Simulation summary

| Compound | Symmetry | Case | Functional | Remark | Result |
|---|---|---|---|---|---|
| TaC | Fm-3m | Fe migration by the vacancy mechanism, on Ta's site, paired with a vacancy of Ta | RPBE on r²SCAN geometries | - | Fe magnetic moment in the lowest-energy configuration 2.68 μB |
| germanium dangling bond with two Si back-bonds and one Ge back-bond near the SiO₂/Si₀.₅Ge₀.₅(001) interface, Si₀.₅Ge₀.₅ relaxed | - | 0.9 Å into the Si0.5Ge0.5 from interface 1, total charge 0, reaction: Ge• + HF → Ge-F + H | r²SCAN+rVV10 | one path at one site in one model; not checked against measurements | reaction energy for infinitely separated reactants and products 0.90 eV |
| SiO₂(101) (α-cristobalite, 4.9 single silanols/nm²) | - | reaction O-SiMe2(OMe)* + H2O → O-SiMe2(OH)* + MeOH (co-reactant's ligand exchange; following O-H* + SiMe2(OMe)2 → O-SiMe2(OMe)* + MeOH; the grafted Si is bonded to one O of the surface), 1.63 nm² supercell | r²SCAN+rVV10 | - | vacuum-aligned highest occupied eigenvalue of the initial slab -7.34 eV; lowest unoccupied energy level of the starting slab with respect to vacuum -1.15 eV; outward dipole change Δμ per cell (TS − initial surface) -0.05 e Å |
| CuCl(110) | - | reaction Cu(CO)* + CO(g) → Cu(CO)2* at a top Cu atom (originally bonded to 3 Cl), 1.60 nm² cell | HSE06-D3(BJ)//r²SCAN+rVV10 | not checked against measurements; a state may be metastable; the whole slab distorted, so it may not be the real surface | ΔE of ligand uptake -0.09 eV |
| wurtzite AlN | P63mc | Mg on Al's site next to Y on Al's site, charge +1, spin 1, about C1 symmetry, nucleus: Al with 4 N at 1.86 to 1.90 Å, 3.31 Å from the atom with the most spin | PBEsol on HSE06 geometries | the isotropic part lacks core polarization | ²⁷Al Fermi contact coupling A_iso -8.91 MHz; b(²⁷Al) = (A_∥ − A_iso)/2 0.22 MHz |
| amorphous multicomponent oxide with In, Ga and Zn cations in a mole ratio of 5:1:6 | - | O atom (bonded to 2 In and 2 Zn; 3.04 Å from the defect) at an O vacancy (charge +2; the missing O was bonded to 4 Zn; nearest metals Zn at 2.5 Å, Zn at 2.6 Å, Zn at 2.6 Å, Zn at 2.9 Å and Zn at 3.0 Å) | LAK on r²SCAN geometries | such values missed their lab check; a learned potential made the glass | nuclear quadrupole coupling constant C_Q of ¹⁷O -1.92 MHz |
| MgO | - | Ga substituting for Mg adjacent to Ga substituting for Mg, ground-state configuration in each charge state | DD-r²SCAN | the pair may not be bound; not checked against measurements | P_min (q = +2, E_F at VBM), lowest principal value of the elastic dipole tensor P_ij (P > 0 for expansion) -0.5 eV; elastic dipole tensor, middle principal component, q = +2, E_F at VBM, positive if the defect expands the lattice -0.3 eV; highest elastic dipole principal value for the defect with charge +2, Fermi level at the top of the valence band (expansion positive) 0.5 eV |
| hydroxylated monoclinic HfO₂(-111) slab carrying 2.3 terminal OH groups, 2.3 bridging OH groups and 2.3 H₂O molecules per square nanometer of surface | - | O atom (in C5HF6O2; bonded to C, and to Hf of the surface) of reacted hexafluoroacetylacetone (enol) (split into C5HF6O2 (on Hf) and H (on O)), 0.76 nm⁻² coverage | r²SCAN+rVV10 | other products may be lower | O-C bond distance 1.26 Å; oxygen–hafnium bond distance to the surface 2.27 Å; height relative to the topmost heavy atom of the surface before adsorption 0.4 Å |
| hydrogen-terminated 4H-SiC(0001) with one Si-H bond per top-layer Si atom | - | etch step (*C)3Si• + HCl(g) → (*C)3SiCl + H(g) (the dangling bond taking Cl from HCl), 0.98 nm² surface cell | transition-state theory on HSE06-D3(BJ)//r²SCAN+rVV10 with a CCSD(T) cluster correction | this method missed its lab check on barriers; on the hexagonally stacked one of this polytype's two terraces; semilocal DFT tends to lower or remove radicals' barriers | log10 of the elementary-step rate per free surface site in s⁻¹ from the gas at p = 1 Torr and T = 25 °C -2.8; log10 of the elementary-step rate per free surface site in s⁻¹ from the gas at p = 1 Torr and T = 250 °C -0.2; log10 of the elementary-step rate per free surface site in s⁻¹ from the gas at p = 1 Torr and T = 600 °C 1.4; log10 of the rate constant in s⁻¹ for reaction from the adsorbed state at 25 °C 3.9 |
| monoclinic HfO₂(001) film with Ti₃AlC(001) top and bottom electrodes | - | Hf atom (bonded to 4 O at 1.98 to 2.47 Å, 1 Al at 2.97 Å and 1 Ti at 3.19 Å; 3.4 Å from the defect's centre; 2.6 Å into the monoclinic HfO2(001) from the electrode's outer plane) at F on O's site (2.7 Å into the monoclinic HfO2(001) from the electrode's outer plane) in a stack | LAK ΔSCF on r²SCAN geometries | atoms' shifts narrowly missed their lab check; one small model of the interface; atoms move off their sites; the stack's own moments are left out; without the defect, a final state screened by an electron from the metal, up to 1 eV under the poorly screened one; a final state screened by an electron from the metal, up to 1 eV under the poorly screened one; the frozen core made Hf's shifts 21% too large in test molecules | ΔE_B(Hf 4f) relative to the same atom in the defect-free system -0.38 eV |
| Si₀.₅Ge₀.₅(100), with OH on each dimer's Si and H on its Ge, on alternate sides of the row | - | loss peak (mostly the Ge-H stretch of GeH bonded to three Si) in the infrared difference spectrum (after less before, reacting groups only, field normal to the surface, 20 cm-1 line width) of the step O-H* + SiMe3(NMe2) → O-SiMe3* + HNMe2, cell area 1.2 nm² | r²SCAN+rVV10 | not checked against measurements; one random arrangement of the alloy; the product may have lower forms | magnitude of the negative IR difference peak per cell, as the intensity of one line of equal height 63 km/mol |
| zinc blende GaN with Sr on 12.5% of the cation sites and Zr on 12.5% of the cation sites | - | stress-free, one quasi-random Ga36Sr6Zr6N48 cell | PBEsol | not checked against measurements; sensitive to the k-mesh or electronic state | total energy relative to the wurtzite structure 38.2 meV per formula unit |
| substitutional Pd at a lattice site 1.9 Å below the ferromagnetic Co(0001) surface | - | - | r²SCAN+rVV10 on rescaled rev-vdW-DF2 geometries | the same calculation in rev-vdW-DF2 missed its lab check on pure metals | incorporation energy of Pd in place of Co with respect to crystalline Pd and ferromagnetic crystalline Co 0.47 eV; segregation energy E_seg with respect to the same type of site at a depth of 4.0 Å (negative if this site is favoured) 0.11 eV |
| amorphous multicomponent oxide with In, Ga and Zn cations in a mole ratio of 1:4:1 | - | Zn atom (bonded to 4 O; 3.06 Å from the defect) at interstitial H (charge +1; as a hydroxyl; nearest metals Ga at 2.4 Å, Ga at 2.4 Å, Zn at 2.4 Å, Ga at 2.8 Å and Zn at 3.1 Å) | LAK on r²SCAN geometries | such values missed their lab check; a learned potential made the glass | ⁶⁷Zn quadrupolar coupling constant C_Q 18.4 MHz |
| OZn | - | migration of the S(O)–V(O) pair, path: the lowest for long-range travel within one plane, charge +2 | HSE06 | not checked against measurements | migration barrier E_m 1.62 eV |
| ligand-exchange pathway from BCl₂CH₂CH₃ + Zn(C₂H₅)₂ to BCl(CH₂CH₃)₂ + Zn(C₂H₅)Cl in the gas phase | - | - | PW6B95-D3(BJ)//ωB97X-D3(BJ) | not checked against measurements | enthalpic barrier at 298 K from infinitely separated reactants along the singlet reaction path 3.8 kJ/mol |